Computed values

Rb₄SrCl₆ [R-3c] / TDDFT on the F centre (PBE0, in an embedded cluster) / TDDFT ⟨E_abs⟩ of the F center 2.41 eV / TD-DFT energy of the lowest component of the F-centre absorption band 2.18 eV / splitting of the F-center band components at the TD-DFT level 0.58 eV
lithium fluoride [Pnma] / TDDFT on the F centre (PBE0, in an embedded cluster) / TDDFT ⟨E_abs⟩ of the F center 4.85 eV / TD-DFT energy of the lowest component of the F-centre absorption band 4.66 eV / splitting of the F-center band components at the TD-DFT level 0.30 eV
Rb₃Ca₂Cl₇ [I4/mmm] / TDDFT on the F centre (PBE0, in an embedded cluster) / TDDFT ⟨E_abs⟩ of the F center 2.77 eV / TD-DFT energy of the lowest component of the F-centre absorption band 2.36 eV / splitting of the F-center band components at the TD-DFT level 1.21 eV
Li₈Te₂SeS [I4/mmm] / TDDFT on the F centre (PBE0, in an embedded cluster) / TDDFT ⟨E_abs⟩ of the F center 2.51 eV / TD-DFT energy of the lowest component of the F-centre absorption band 2.03 eV / splitting of the F-center band components at the TD-DFT level 0.72 eV
alpha-PbO2-type magnesium fluoride / TDDFT on the F centre (PBE0, in an embedded cluster) / TDDFT ⟨E_abs⟩ of the F center 5.25 eV / TD-DFT energy of the lowest component of the F-centre absorption band 5.09 eV / splitting of the F-center band components at the TD-DFT level 0.25 eV
fluorite calcium fluoride / TDDFT on the F centre (PBE0, in an embedded cluster) / TDDFT ⟨E_abs⟩ of the F center 3.16 eV / TD-DFT energy of the lowest component of the F-centre absorption band 3.16 eV / splitting of the F-center band components at the TD-DFT level 0.00 eV
LiMgOF [P4/mmm] / TDDFT on the F centre (PBE0, in an embedded cluster) / TDDFT ⟨E_abs⟩ of the F center 5.21 eV / TD-DFT energy of the lowest component of the F-centre absorption band 5.18 eV / splitting of the F-center band components at the TD-DFT level 0.08 eV
ordered Na₀.₂₅Li₀.₇₅F [Pm-3m] / TDDFT on the F centre (PBE0, in an embedded cluster) / TDDFT ⟨E_abs⟩ of the F center 4.65 eV / TD-DFT energy of the lowest component of the F-centre absorption band 4.65 eV / splitting of the F-center band components at the TD-DFT level 0.00 eV